Calculated properties

* Pb4ZnS5 [R-3m]: HSE theoretical smallest direct gap 0.893 eV